DFT results

rhombohedral CIn2Ta2 in R-3m (on the lattice of Zr2In2C) was studied in r²SCAN+SOC, where its theoretical bandgap equals 0.00 eV.
Within MACE-MPA-0 (machine-learned potential), PtGeO in Pca21 is found to have a G_VRH of 43.36 GPa, an isotropic Young's modulus in the Voigt–Reuss–Hill (VRH) scheme of 116.3 GPa, a Poisson's ratio (Voigt–Reuss–Hill average) of 0.342, a polycrystalline longitudinal elastic wave velocity vl of 4.090 km s⁻¹, a transverse acoustic velocity vT in polycrystalline form of 2.006 km s⁻¹ and a Debye temperature derived from elastic moduli of 274.6 K.
Within GGA-PBEsol, orthorhombic Al4As4BP in Imm2 is found to have a formation energy of -0.25 eV/atom.
monoclinic ordered In0.75Ga0.25P0.5Sb0.5 in Cm was studied in r²SCAN, where its volume equals 28.6 Å³ per atom.
Within vdW-DF-cx, VZnHgGa in Amm2 is found to have a density of states N(E) averaged over approximately EF ± 0.4 eV of 0.612 states/eV per atom.
tetragonal Au2Ge2Np in I4/mmm (+0.75% uniaxial strain along [100]) was studied in DFT-LDA (remark: not the ground state), where its density of states N(E) averaged over approximately EF ± 0.2 eV equals 2.348 states/eV per atom, its spin polarization ratio near the Fermi energy equals 88.39 % and its maximum spin magnetic moment on a single atom equals 3.701 μ_B.
Within GGA-PBEsol, K2PdCd2Cl8 in C2/m is found to have a density of 3.535 g/cm3, a mean nearest-neighbor separation of 2.483 Å, an a-axis length of 11.51 Å, a lattice constant b of 6.524 Å, a unit cell dimension c of 9.037 Å and a β (conventional cell) of 106.4 degrees.
tetragonal Ca2LuP3Pd7 in I-4m2 was studied in GGA-PBEsol, where its elastic tensor component C33 equals 199.0 GPa, its elastic tensor component C44 equals 46.51 GPa, its Poisson's ratio (Voigt–Reuss–Hill average) equals 0.342, its polycrystalline longitudinal elastic wave velocity vl equals 4.870 km s⁻¹, its transverse acoustic velocity vT in polycrystalline form equals 2.388 km s⁻¹ and its Debye temperature derived from elastic moduli equals 310.5 K.
monoclinic BiCoHf3 in P2_1/m was studied in GGA-PBEsol, where its volume equals 20.2 Å³ per atom.
cubic FeLuO6Sr2 in Fm-3m (-1% biaxial strain in the (001) plane) was studied in TM (remark: not the ground state), where its magnetic moment equals 0.30 μ_B/atom.
Within r²SCAN+rVV10, hexagonal molybdenum diselenide in P-6m2 (at 2 GPa) is found to have an a-axis length of 3.286 Å, a unit cell dimension c of 19.66 Å, a density of 6.883 g/cm3 and a mean nearest-neighbor separation of 2.522 Å. When MoSe2 (hexagonal, P63/mmc) at ambient pressure is measured, the density is 6.9 g/cm³ (298 K).
L12 Pt3Sn in Pm-3m (+2% uniaxial strain along [111], other dimensions held) was studied in r²SCAN-L, where its density of states N(E) averaged over approximately EF ± 0.2 eV equals 0.308 states/eV per atom, its avg. Fermi velocity vF equals 2.851 10⁵ m/s, its strain energy equals 5.387 meV per atom and its applied uniaxial stress (σ > 0 for tension) equals 5.236 GPa.
trigonal Co3SnZn2 in P-3m1 was studied in PET-OMat-S (machine-learned potential), where its elastic tensor component C44 equals 58.25 GPa, its Poisson's ratio (Voigt–Reuss–Hill average) equals 0.309, its polycrystalline longitudinal elastic wave velocity vl equals 5.197 km s⁻¹, its transverse acoustic velocity vT in polycrystalline form equals 2.733 km s⁻¹ and its Debye temperature derived from elastic moduli equals 387.2 K.
hexagonal Ga4Hf5 in P6_3/mcm (on the lattice of Hf5Al4) was studied in optB88-vdW, where its density of states N(E) averaged over approximately EF ± 0.4 eV equals 0.864 states/eV per atom.
tetragonal Co3Ge2 in P4/mmm was studied in r²SCAN, where its volume equals 11.9 Å³ per atom.
hexagonal Cu2FeGaO4 in P-6m2 (+0.75% shear strain between [1-100] and [0001]) was studied in GGA-PBEsol (remark: doubtful), where its strain energy equals 0.061 meV per atom and its shear stress τ equals 0.253 GPa.
Within DD-r²SCANH, CH7Ga3O in P-1 (at 1.5 GPa) is found to have a theoretical bandgap of 4.25 eV.
tetragonal Al6Cu3PtRu2 in P4/mmm was studied in PBEsol+SOC, where its theoretical bandgap equals 0.00 eV.
monoclinic B3Mg2 in C2/m was studied in r²SCAN (remark: doubtful: the cell's symmetry or starting geometry may have kept it from a lower structure), where its formation energy equals 0.56 eV/atom.
Within rVV10, Zn2Pb4I11Br in Pm is found to have a CBM effective mass of 0.31 m_0.
orthorhombic SSnTe in Aem2 was studied in rev-vdW-DF2 (remark: doubtful: a label or description may not fit the structure that was computed), where its density of states N(E) averaged over approximately EF ± 0.4 eV equals 0.452 states/eV per atom.
LaScCu2Ni2 in P-3m1 was studied in GGA-PBEsol, where its formation energy equals -0.26 eV/atom.
Within PET-OMat-S (machine-learned potential), orthorhombic CoHf4Ni3Si4 in Pmm2 (remark: without LO-TO splitting) is found to have a highest Γ-point phonon frequency of 364 cm-1.
Within vdW-DF-cx, trigonal ordered TiS1.5Se0.5 in P3m1 (remark: doubtful: it includes the strain energy of another functional's geometry) is found to have a formation energy of -1.32 eV/atom.